* AgMg$_{2}$AlSe$_{4}$ (I$\bar{4}$2m), migration of the Ag vacancy, ion charge: 1, path: the easiest: HSE06 on a learned potential's paths migration barrier 1.19 eV
* WSe2 (P-6m2), (0001) surface, ending in Se over W, Se, Se, W, Se and Se: r2SCAN+rVV10 surface energy 0.13 J/m²
* Mg$_{2}$InSbN$_{4}$ (Pmn2$_{1}$), In antisite on the Sb site ($\mathrm{In_{Sb}}$): HSE transition level above valence band (+1/-1) 1.02 eV, transition level below conduction band (+1/-1) 1.22 eV, transition level above valence band (-1/-2) 1.47 eV, transition level below conduction band (-1/-2) 0.77 eV
* RbCaFe$_{4}$As$_{4}$ (P4/mmm), (101) surface plane, terminated by As over As and Fe: r²SCAN work function 4.38 eV
* diamond cubic Si (Fd-3m), In on Si's site next to N on Si's site: HSE (remark: shallow levels aren't counted) only stable charge 0 e
* ordered Mg$_{0.125}$Cd$_{0.875}$Te (F$\bar{4}$3m), Li atom occupying a Mg lattice site ($\mathrm{Li_{Mg}}$): HSE transition level above valence band (0/-1) 0.09 eV, transition level below conduction band (0/-1) 1.67 eV
* rock-salt MgS (Fm-3m), N on S's site: r2SCAN with HSE06 band edges emission width at 300 K (electron capture at charge 0) 0.60 eV
* C$_{7}$H$_{14}$AgF$_{3}$O$_{3}$S$_{4}$Si (P2$_{1}$), (10$\bar{1}$) surface plane, terminated by F over 2 H (out of H$_{4}$F), half a plane of H$_{2}$C$_{4}$O$_{2}$, O, H$_{2}$F (out of H$_{4}$F), SF, S, C and 2 H: r2SCAN+rVV10 outer atoms move out from slab middle (F) 0.09 Å